Calculated properties

LDA (VWN) gives a neutral hydrogen interstitial (H_i) in Ni (space group R-3m, rhombohedral) (27-atom cell) (remark: doubtful) a total spin magnetic moment of the cell of 16.24 μB.

DFT-LDA gives In5P4As (11-20) (space group R-3m, rhombohedral) (3.9 Å film) (remark: doubtful: it includes the strain energy of another functional's geometry) a surface formation energy of 0.66 J m⁻².

r2SCAN meta-GGA gives a sheet of Ge3Te4 (space group R-3m, rhombohedral) (1 layer) (remark: doubtful) a WF of 4.88 eV.

WC predicts that K6AsBi (11-20) (space group P-6m2, hexagonal) (5.9 Å film) has a valence band maximum below the vacuum level of 1.23 eV.

GGA-PBEsol predicts that YAsO (space group Cm) has a DOS near E_F (about ±0.4 eV) of 0.152 states/eV per atom.

r2SCAN meta-GGA predicts that AlFe3 (space group P63/mmc, hexagonal) has a volume per atom of 12.2 Å3/atom.

HSE06 hybrid DFT gives OsScCa2O6 (010) (space group P21/c, monoclinic) (8.4 Å film) (remark: not the ground state) a valence band maximum below the vacuum level of 5.67 eV.

r2SCAN+D3(BJ) predicts that SiS2 (space group P21/c, monoclinic) has a cell length a of 6.192 Å, a lattice parameter b of 7.801 Å and a lattice constant c of 5.841 Å.

r2SCAN+rVV10 gives a neutral Si vacancy in Cu2MnSiS4 (space group I-42m) (32-atom cell) a total spin magnetic moment of the cell of 16 μB and a largest local magnetic moment (spin contribution) of 4.280 μB.

r2SCAN+D3(BJ) predicts that HgCd3S2Te2 (11-20) (space group P3m1, trigonal) (8.7 Å film) (remark: doubtful: it includes the strain energy of another functional's geometry) has a surface formation energy of 0.30 J m⁻².

GGA-PBEsol gives Ge substituting for Sb (next to 2 Al and 2 In) in InAl3AsSb3 (space group Pm) (1 in 12) a calculated energy of the lowest unoccupied state relative to the highest occupied state of 0.000 eV.

HSE06 hybrid DFT gives Au5PtNi3Sc9 (space group Cm, monoclinic) (close pair) (remark: doubtful: it includes the strain energy of another functional's geometry) a pair binding energy (negative = bound) of 0.048 eV.

MS-B86bl gives Ni2YSiP (100) (space group I4mm, tetragonal) (7.7 Å film) a DOS near E_F (about ±0.2 eV) of 0.624 states/eV per atom.

MACE-MPA-0 (machine-learned potential) predicts that V2Ti2SiC2 (space group C2/m, monoclinic) (remark: doubtful: it relaxed to a cell whose proportions differ from the given one's by over 8%) has a ΔE_f of -0.50 eV/atom.

MACE-MPA-0 (machine-learned potential) gives Y5PtAu4 (space group P4/mmm) a C44 of 33.85 GPa, a polycrystalline Poisson's ratio ν (Hill average) of 0.326, a v_L (polycrystal) of 3.585 km s⁻¹, a v_t (polycrystal) of 1.821 km s⁻¹ and an elastic-constant Debye temperature T_D of 213.4 K.

HSE06 hybrid DFT gives Zn3Ta (0001) (space group P63/mmc, hexagonal) (15.5 Å film) (remark: doubtful: it includes the strain energy of another functional's geometry) a surface formation energy of 1.84 J m⁻².